First-principles data

crystal	space group	case	theory	remark	result	measured
PbSi3CGe3	Cm	-	PBE	doubtful	density of states within about 0.2 eV of the Fermi energy 0.049 states/eV per atom	-
Cu3Mn	No. 65	[010] axis strained uniaxially by +1.5%	LDA	not the ground state	density of states within about 0.2 eV of the Fermi energy 0.515 states/eV per atom; mean Fermi velocity ⟨vF⟩ 3.979 10⁵ m/s; spin polarisation near the Fermi level -26.02 %; maximum spin magnetic moment on a single atom 3.097 μ_B	-
HfN3Ti2	No. 164	[0001] axis strained uniaxially by -1.5%	PBE	-	density of states within about 0.2 eV of the Fermi energy 0.364 states/eV per atom; ΔE vs. the undeformed cell 2.720 meV per atom; tension-positive uniaxial stress -5.526 GPa	-
ordered Sn0.1Ge0.7Si0.2	No. 160	biaxially strained by +1% in the (0001) plane	optB88-vdW	doubtful	density of states within about 0.2 eV of the Fermi energy 0.039 states/eV per atom	-
AgIn	No. 123	-	r²SCAN	-	density of states within about 0.2 eV of the Fermi energy 0.319 states/eV per atom; mean Fermi velocity ⟨vF⟩ 12.88 10⁵ m/s	-
O4VW	No. 65	biaxially strained by -2% in the (001) plane	PBE	-	density of states within about 0.2 eV of the Fermi energy 0.672 states/eV per atom; ΔE vs. the undeformed cell 13.15 meV per atom; average in-plane normal stress (+ tensile, − compressive) -9.460 GPa	-
GeSiCSn	Pmm2	at 16 GPa	PBEsol	-	density of states within about 0.2 eV of the Fermi energy 0.225 states/eV per atom; mean Fermi velocity ⟨vF⟩ 9.032 10⁵ m/s	-
N2PbSe2W	No. 99	-	PBEsol	-	density of states within about 0.2 eV of the Fermi energy 0.339 states/eV per atom	-
Fe3Si (triiron silicide)	No. 225	-	r²SCAN	-	density of states within about 0.2 eV of the Fermi energy 0.719 states/eV per atom; mean Fermi velocity ⟨vF⟩ 4.092 10⁵ m/s; spin polarisation near the Fermi level -43.13 %; maximum spin magnetic moment on a single atom 2.610 μ_B	ordered moment = 2.3 μB (D03, for Fe, B site, approximate, neutron diffraction)
monoclinic tantalum ditelluride	No. 12	uniaxially strained by -4.5% along [100], zero transverse strain	PBE+D3(BJ)	-	density of states within about 0.2 eV of the Fermi energy 0.342 states/eV per atom; tension-positive uniaxial stress -4.734 GPa	-
HfTiSi2	Pmc21	-	PBE	-	density of states within about 0.2 eV of the Fermi energy 0.267 states/eV per atom	-
AuZr2	No. 139	-	PBEsol	-	density of states within about 0.2 eV of the Fermi energy 0.522 states/eV per atom; mean Fermi velocity ⟨vF⟩ 4.380 10⁵ m/s	-
Al2CuPbS5	No. 156	-	LDA	-	density of states within about 0.2 eV of the Fermi energy 0.471 states/eV per atom	-
B2 CuZr	-	[110] axis strained uniaxially by -0.5%	PBE+rVV10L	-	density of states within about 0.2 eV of the Fermi energy 1.357 states/eV per atom; mean Fermi velocity ⟨vF⟩ 2.982 10⁵ m/s	-
CaBAs	C2/m	-	LDA	-	density of states within about 0.2 eV of the Fermi energy 0.750 states/eV per atom	-
GeSi5W3	No. 8	-	PBEsol	-	density of states within about 0.2 eV of the Fermi energy 0.103 states/eV per atom	-
CoGe6Ni2	No. 139	biaxially strained by -0.5% in the (001) plane	PBE	-	density of states within about 0.2 eV of the Fermi energy 0.407 states/eV per atom; ΔE vs. the undeformed cell 0.369 meV per atom; average in-plane normal stress (+ tensile, − compressive) -0.680 GPa	-
MoNbSe4	No. 187	-	optB88-vdW	-	density of states within about 0.2 eV of the Fermi energy 0.481 states/eV per atom	-
KScRu2O6	Amm2	on the lattice of KScHf2O6	PBE	-	density of states within about 0.2 eV of the Fermi energy 0.613 states/eV per atom; spin polarisation near the Fermi level 5.74 %; maximum spin magnetic moment on a single atom 1.031 μ_B	-
PbSi4C3Ge2	R3m	at 2 GPa	GFN1-xTB (tight binding)	-	density of states within about 0.2 eV of the Fermi energy 0.159 states/eV per atom	-
MoS4Sn	-	isolated sheet	BLYP	-	density of states within about 0.2 eV of the Fermi energy 0.377 states/eV per atom	-
BiLaO6Ti2	No. 155	biaxially strained by +0.8% in the (0001) plane	r²SCAN	-	density of states within about 0.2 eV of the Fermi energy 0.368 states/eV per atom	-
γ-Nb4N3	I4/mmm	+3.6% shear strain between [110] and [001]	r²SCAN	-	density of states within about 0.2 eV of the Fermi energy 0.370 states/eV per atom	-
Te	Pm-3m	-1% uniaxial strain along [110]	LDA	-	density of states within about 0.2 eV of the Fermi energy 0.594 states/eV per atom; mean Fermi velocity ⟨vF⟩ 15.19 10⁵ m/s	-
Au3AgIn	P3m1	+2% biaxial strain in the (0001) plane, other dimensions held	PBE	-	density of states within about 0.2 eV of the Fermi energy 0.322 states/eV per atom	-
B2 CoFe	No. 221	-	r²SCAN	-	density of states within about 0.2 eV of the Fermi energy 0.363 states/eV per atom; mean Fermi velocity ⟨vF⟩ 5.714 10⁵ m/s; spin polarisation near the Fermi level -23.81 %; maximum spin magnetic moment on a single atom 3.045 μ_B	ordered moment = 2.9 μB (for Fe)
L10 FePd	-	-	PBEsol	-	density of states within about 0.2 eV of the Fermi energy 0.631 states/eV per atom; mean Fermi velocity ⟨vF⟩ 4.886 10⁵ m/s; spin polarisation near the Fermi level -58.19 %; Hill-averaged shear modulus GH 89.60 GPa; isotropic Young's modulus in the Voigt–Reuss–Hill (VRH) scheme 233.4 GPa; second-order elastic constant C11 364.9 GPa	-
Ba2SnPbO6	P4/mmm	-1% biaxial strain in the (100) plane	PBE+D3(BJ)	doubtful	density of states within about 0.2 eV of the Fermi energy 0.030 states/eV per atom	-
CoOTeZn	No. 156	-	PBE+U	-	density of states within about 0.2 eV of the Fermi energy 0.485 states/eV per atom; mean Fermi velocity ⟨vF⟩ 3.545 10⁵ m/s; spin polarisation near the Fermi level -65.95 %; maximum spin magnetic moment on a single atom 2.455 μ_B	-
hexagonal molybdenum phosphide	-	-	optB88-vdW	-	density of states within about 0.2 eV of the Fermi energy 0.413 states/eV per atom; mean Fermi velocity ⟨vF⟩ 5.881 10⁵ m/s	-
Sn2S2SeTe	P3m1	-	revPBE+D3(BJ)	-	density of states within about 0.2 eV of the Fermi energy 0.237 states/eV per atom	-
Ge2HfSi2Ti	No. 5	-	SCAN	-	density of states within about 0.2 eV of the Fermi energy 0.328 states/eV per atom	-